First-principles data

With r2SCAN+SOC, we obtain for the (110) surface of YScPt2 (Fm-3m) (7.1 Å film) a mean density of states in a window of roughly ±0.2 eV centred on EF of 0.670 states/eV per atom. With DFT-r2SCAN, we obtain for a (001)-oriented PdIn4 surface (No. 125) (11.6 Å film) a mean density of states in a window of roughly ±0.2 eV centred on EF of 0.350 states/eV per atom. Calculations on Ni5Si (No. 65) with AM05 yield a mean density of states in a window of roughly ±0.2 eV centred on EF of 1.266 states/eV per atom, a DOS spin polarization near EF of -9.91 % and a max. atomic spin moment ms of 0.067 μ_B. Calculations on a (010)-oriented YSc5S6 surface (No. 12) (5.5 Å film) with DFT-r2SCAN yield a mean density of states in a window of roughly ±0.2 eV centred on EF of 0.474 states/eV per atom. Calculations on LaTiNi2Ge2 (P-3m1) with DFT-r2SCAN yield a mean density of states in a window of roughly ±0.2 eV centred on EF of 0.592 states/eV per atom. Calculations on a (010)-oriented Ni3Sn2Sb2 surface (No. 8) (6.0 Å film) with r2SCAN+rVV10 yield a mean density of states in a window of roughly ±0.2 eV centred on EF of 0.568 states/eV per atom. With DFT-HSE06, we obtain for a (001)-oriented Ba2SnBi2 surface (No. 71) (10.2 Å film) a mean density of states in a window of roughly ±0.2 eV centred on EF of 0.416 states/eV per atom. With r2SCAN+D3(BJ)-ATM, we obtain for a (0001)-oriented TiAl surface (No. 166) (9.1 Å film) a mean density of states in a window of roughly ±0.2 eV centred on EF of 0.405 states/eV per atom. With DFT-PBEsol, we obtain for the (001) surface of V2NiSi2 (C2/m) (7.6 Å film) a mean density of states in a window of roughly ±0.2 eV centred on EF of 0.763 states/eV per atom. With rMS-RPBEl, we obtain for ScHfN (No. 156) a mean density of states in a window of roughly ±0.2 eV centred on EF of 0.690 states/eV per atom and an average band velocity magnitude at EF of 2.832 10⁵ m/s. With DFT-PBEsol, we obtain for a (11-20)-oriented BaLa2Pt surface (No. 166) (8.4 Å film) a mean density of states in a window of roughly ±0.2 eV centred on EF of 1.686 states/eV per atom. With rev-vdW-DF2, we obtain for MgRu2Al3 (No. 123) a mean density of states in a window of roughly ±0.2 eV centred on EF of 0.218 states/eV per atom. Calculations on a (11-20)-oriented PdNiIn3 surface (No. 164) (8.9 Å film) with HISS yield a mean density of states in a window of roughly ±0.2 eV centred on EF of 0.316 states/eV per atom. Calculations on CoAuSn4 (No. 123) with DFT-r2SCAN yield a mean density of states in a window of roughly ±0.2 eV centred on EF of 0.436 states/eV per atom. Calculations on MgZr5Zn4 (No. 123) with DFT (LDA) yield a mean density of states in a window of roughly ±0.2 eV centred on EF of 0.421 states/eV per atom. Calculations on Pd7GaAs2 (I4/mmm) with WC yield a mean density of states in a window of roughly ±0.2 eV centred on EF of 0.371 states/eV per atom. With SCAN+rVV10, we obtain for a (10-10)-oriented Pt3Pd2Cu surface (No. 164) (9.4 Å film) a mean density of states in a window of roughly ±0.2 eV centred on EF of 1.434 states/eV per atom. Calculations on a (101)-oriented MgSc3Fe2 surface (No. 123) (11.9 Å film) with HSE12s yield a mean density of states in a window of roughly ±0.2 eV centred on EF of 0.418 states/eV per atom, a DOS spin polarization near EF of 14.03 % and a max. atomic spin moment ms of 3.334 μ_B. Calculations on a (10-10)-oriented Cu3Al surface (No. 194) (8.9 Å film) with HSE12s yield a mean density of states in a window of roughly ±0.2 eV centred on EF of 0.225 states/eV per atom. With DFT-r2SCAN, we obtain for a (101)-cut slab of ZrRh5Al4 (about 9 Å thick (on the ordered crystal's own axes), with Mg for the outermost Al) a mean density of states in a window of roughly ±0.2 eV centred on EF of 0.433 states/eV per atom. Calculations on a (110)-oriented LaPd2Sn2 surface (No. 12) (13.0 Å film) with vdW-DF-C09 yield a mean density of states in a window of roughly ±0.2 eV centred on EF of 0.523 states/eV per atom. With r2SCAN+SOC, we obtain for Mg3Y3AuCu2 (No. 189) a mean density of states in a window of roughly ±0.2 eV centred on EF of 0.849 states/eV per atom. With r2SCAN+SOC, we obtain for a (0001)-oriented Rh3In4 surface (No. 166) (21.7 Å film) a mean density of states in a window of roughly ±0.2 eV centred on EF of 0.464 states/eV per atom. With DFT-PBEsol, we obtain for a (110)-oriented Ti5Co3Al2 surface (No. 123) (4.0 Å film) a mean density of states in a window of roughly ±0.2 eV centred on EF of 0.939 states/eV per atom, a DOS spin polarization near EF of -1.78 % and a max. atomic spin moment ms of 0.728 μ_B. With DFT-HSE06, we obtain for Y2PdSe (No. 166) a mean density of states in a window of roughly ±0.2 eV centred on EF of 0.556 states/eV per atom and an average band velocity magnitude at EF of 4.178 10⁵ m/s. With DFT-PBEsol, we obtain for a (100)-oriented Sc2SbSe surface (No. 62) (16.9 Å film) a mean density of states in a window of roughly ±0.2 eV centred on EF of 0.567 states/eV per atom. Calculations on a (010)-oriented Ti3MoCo2Si3 surface (No. 38) (10.7 Å film) with DFT-HSE06 yield a mean density of states in a window of roughly ±0.2 eV centred on EF of 0.452 states/eV per atom. Calculations on a (10-11)-oriented Ir4Rh surface (No. 166) (4.7 Å film) with mBEEF yield a mean density of states in a window of roughly ±0.2 eV centred on EF of 1.455 states/eV per atom. Calculations on a (11-20)-oriented TaWCN surface (No. 187) (5.8 Å film) with HISS yield a mean density of states in a window of roughly ±0.2 eV centred on EF of 0.328 states/eV per atom. Calculations on a (11-20)-oriented Zr2TiVN4 surface (No. 160) (6.2 Å film) with optPBE-vdW yield a mean density of states in a window of roughly ±0.2 eV centred on EF of 0.565 states/eV per atom. Calculations on the (010) surface of Ni4GeSi3 (Pmn21) (10.4 Å film) with HISS (remark: doubtful) yield a mean density of states in a window of roughly ±0.2 eV centred on EF of 0.230 states/eV per atom. With HSE12, we obtain for the (110) surface of NbPt4Pd2 (C2/m) (10.7 Å film) a mean density of states in a window of roughly ±0.2 eV centred on EF of 0.361 states/eV per atom.